a shorted capacitor of polar (Pca21) HfO2 (001) between W(110) electrodes, 8 cation planes thick, bcc W strained to fit the film, abrupt single-domain model, polarization counted from cubic fluorite, with 1 O removed for each outermost cation at its top interface, at the bottom electrode by r²SCAN+rVV10 (remark: this method missed its lab check; includes any change in the interface's bonding) → switching-induced shift of the electron injection barrier (P away from minus toward the electrode) -0.74 eV, λ_eff of the electrode/film interface -0.062 Å
ferroelectric o-phase (Pca21) ZrO2 (001) layer between two grounded Mo (110) contacts, 8 cation planes thick, bcc Mo strained to fit the film, abrupt single-domain model, polarization counted from cubic fluorite, with 1/2 O removed and 1/2 F added for each outermost cation at its top interface, at the top electrode by r²SCAN+rVV10 (remark: this method missed its lab check; includes any change in the interface's bonding) → switching-induced shift of the electron injection barrier (P away from minus toward the electrode) -0.24 eV, λ_eff of the electrode/film interface -0.019 Å
W(110)/wz-Al0.67Sc0.33N(0001)/W(110) heterostructure under short-circuit conditions, 8 cation planes thick, ordered alloy with zigzag chains of the rarer cation, bcc W strained to fit the film, abrupt single-domain model, with 2/3 N added for each outermost cation at its top interface, at the bottom electrode by TASK on r²SCAN+rVV10 geometries (remark: the same calculation in r2SCAN+rVV10 missed its lab check; an electrode reconstructed; includes any change in the interface's bonding) → switching-induced shift of the electron injection barrier (P away from minus toward the electrode) -0.56 eV
ferroelectric o-phase (Pca21) Hf0.5Zr0.5O2 (001) layer between two grounded W (110) contacts, 8 cation planes thick, ordered alloy, bcc W strained to fit the film, single domain, polarization counted from cubic fluorite, with Ge in place of all the outermost cations at its top interface, at the bottom electrode by PBEsol with a finer k-mesh on r²SCAN+rVV10 geometries (remark: the same calculation in r2SCAN+rVV10 missed its lab check; an interface reacted; includes any change in the interface's bonding) → switching-induced shift of the electron injection barrier (P away from minus toward the electrode) -0.52 eV
Mo(110)/wz-Al0.67Sc0.33N(0001)/Mo(110) heterostructure under short-circuit conditions, 8 cation planes thick, ordered alloy with zigzag chains of the rarer cation, bcc Mo strained to fit the film, abrupt single-domain model, with W in place of the metal of the electrode's first plane at its top interface, at the top electrode by PBEsol on r²SCAN+rVV10 geometries (remark: the same calculation in r2SCAN+rVV10 missed its lab check; includes any change in the interface's bonding) → switching-induced shift of the electron injection barrier (P away from minus toward the electrode) -0.45 eV
a shorted capacitor of wurtzite Zn0.67Mg0.33O (0001) between N-ended WN(0001) electrodes, 8 cation planes thick, ordered alloy with zigzag chains of the rarer cation, NiAs-type WN strained to fit the film, abrupt single-domain model by LDA on r²SCAN+rVV10 geometries (remark: the same calculation in r2SCAN+rVV10 missed its lab check; an electrode reconstructed; carriers spilled into the film in r2SCAN+rVV10, so barriers and fields reflect a pinned band edge, not the interface; includes any change in the interface's bonding) → switching-induced shift of the electron injection barrier (P away from minus toward the electrode) 0.55 eV
zero-bias junction of w-Al0.67Sc0.33N(0001) with Ti-terminated TiN(111) on both sides, 8 cation planes thick, ordered alloy with zigzag chains of the rarer cation, rock-salt TiN strained to fit the film, single domain, with 1/3 O added for each outermost cation at its top interface, at the bottom electrode by PBEsol on r²SCAN+rVV10 geometries (remark: the same calculation in r2SCAN+rVV10 missed its lab check; the electrode is strained by up to 5.6%; an interface reacted; sensitive to spin; carriers spilled into the film in r2SCAN+rVV10, so barriers and fields reflect a pinned band edge, not the interface; includes any change in the interface's bonding) → switching-induced shift of the electron injection barrier (P away from minus toward the electrode) -1.07 eV
ferroelectric o-phase (Pca21) Hf0.5Zr0.5O2 (001) layer between two grounded Mo (110) contacts, 8 cation planes thick, ordered alloy, bcc Mo strained to fit the film, abrupt single-domain model, polarization counted from cubic fluorite, with 1/2 O removed for each outermost cation at its top interface, at the bottom electrode by r²SCAN+rVV10 (remark: this method missed its lab check; includes any change in the interface's bonding) → switching-induced shift of the electron injection barrier (P away from minus toward the electrode) 0.00 eV, λ_eff of the electrode/film interface 0.000 Å
MFM capacitor at 0 V (ferroelectric: Pca21 Hf0.5Zr0.5O2 (111), both electrodes: Ir (111)), 6 cation planes thick, ordered alloy, fcc Ir strained to fit the film, abrupt single-domain model, polarization counted from cubic fluorite, with 1/2 O removed and 1/2 F added for each outermost cation at its top interface, at the bottom electrode by RPBE on r²SCAN+rVV10 geometries (remark: the same calculation in r2SCAN+rVV10 missed its lab check; includes any change in the interface's bonding) → switching-induced shift of the electron injection barrier (P away from minus toward the electrode) -0.17 eV
shorted capacitor of polar (Pca21) Hf0.5Zr0.5O2 (001) on Ti-ended TiN(111) and under Ta-ended TaN(111), 8 cation planes thick, ordered alloy, rock-salt TiN and rock-salt TaN strained to fit the film, abrupt single-domain model, polarization counted from cubic fluorite, at the top electrode by r²SCAN+rVV10 (remark: this method missed its lab check; an electrode reconstructed; includes any change in the interface's bonding) → switching-induced shift of the electron injection barrier (P away from minus toward the electrode) -0.80 eV, λ_eff of the electrode/film interface -0.064 Å
Pca2_1 Hf0.5Zr0.5O2(001) ferroelectric capacitor with TiN(110) top and bottom electrodes in short circuit, 8 cation monolayers, chemically ordered, rocksalt TiN epitaxially strained to the ferroelectric, atomically sharp interfaces, monodomain, P referenced to the Fm-3m fluorite phase by PBEsol with a finer k-mesh on r²SCAN+rVV10 geometries (remark: the same calculation in r2SCAN+rVV10 missed its lab check; includes any change in the interface's bonding) → switching-induced shift of the electron injection barrier (P away from minus toward the electrode) 1.30 eV
a shorted capacitor of polar (Pca21) HfO2 (001) between Mo(110) electrodes, 8 cation planes thick, bcc Mo strained to fit the film, abrupt single-domain model, polarization counted from cubic fluorite, with 1/2 O removed and 1/2 N added for each outermost cation at its top interface, at the bottom electrode by TASK on r²SCAN+rVV10 geometries (remark: the same calculation in r2SCAN+rVV10 missed its lab check; includes any change in the interface's bonding) → switching-induced shift of the electron injection barrier (P away from minus toward the electrode) -0.59 eV
ferroelectric Pca2_1 Hf0.5Zr0.5O2(001) film sandwiched between Ta-terminated TaN(111) electrodes under short-circuit conditions, 8 cation planes thick, ordered alloy, rock-salt TaN strained to fit the film, abrupt single-domain model, polarization counted from cubic fluorite, with 1/2 N added for each outermost cation at its top interface, at the bottom electrode by TASK on r²SCAN+rVV10 geometries (remark: the same calculation in r2SCAN+rVV10 missed its lab check; an electrode reconstructed; includes any change in the interface's bonding) → switching-induced shift of the electron injection barrier (P away from minus toward the electrode) -0.84 eV
short-circuited Cu/PbZr0.5Ti0.5O3/Cu heterostructure (tetragonal P4mm film, all layers (001)-oriented), 16 cation planes thick, ending in (Zr,Ti)O2 below and PbO above, ordered alloy, fcc Cu strained to fit the film, single domain, at the bottom electrode by r²SCAN+rVV10 (remark: this method missed its lab check; an interface reacted; includes any change in the interface's bonding) → switching-induced shift of the electron injection barrier (P away from minus toward the electrode) 1.08 eV, λ_eff of the electrode/film interface 0.060 Å
MFM capacitor of tetragonal (P4mm) PbZr0.5Ti0.5O3 (001) with its TiN(001) top and bottom electrodes shorted, 17 cation planes thick, ending in (Zr,Ti)O2, ordered alloy, rock-salt TiN strained to fit the film, abrupt single-domain model by spin-polarized r²SCAN+rVV10 on geometries relaxed without spin (remark: the same calculation in r2SCAN+rVV10 missed its lab check; the electrode is strained by up to 5.5%; carriers spilled into the film in r2SCAN+rVV10, so barriers and fields reflect a pinned band edge, not the interface; includes any change in the interface's bonding) → switching-induced shift of the electron injection barrier (P away from minus toward the electrode) 0.50 eV
ferroelectric o-phase (Pca21) Hf0.5Zr0.5O2 (001) layer between two grounded Al (110) contacts, ferroelectric: ordered alloy, 8 cation layers, single domain, electrodes: FCC Al strained to the ferroelectric, interfaces: abrupt, polarization reference: cubic fluorite by PBEsol on r²SCAN+rVV10 geometries (remark: the same calculation in r2SCAN+rVV10 missed its lab check; the electrode is strained by up to 6.9%; an electrode reconstructed; includes any change in the interface's bonding) → switching-induced shift of the electron injection barrier (P away from minus toward the electrode) -0.40 eV